With PET-OMAD-S (machine-learned potential), we obtain for half-Heusler TaPtGa a shear modulus (Hill average) of 66.23 GPa, a Young's modulus (Hill average) of 177.2 GPa, an elastic constant C11 of 244.3 GPa, an elastic constant C12 of 151.3 GPa, an elastic constant C44 of 83.91 GPa and a Poisson's ratio (Hill average) of 0.338. Calculations on Ga7P5Sb2 (space group R3m) with GGA-PBEsol yield a shear modulus (Hill average) of 40.72 GPa, a Young's modulus (Hill average) of 102.5 GPa, an elastic constant C11 of 128.4 GPa, an elastic constant C12 of 45.63 GPa, an elastic constant C13 of 34.98 GPa and an elastic constant C33 of 147.6 GPa.